First-principles data

compound, space group, method, volume [Å³ per atom]
trigonal Sn3BiSbSe6, "P312, no. 149", r²SCAN, 29.4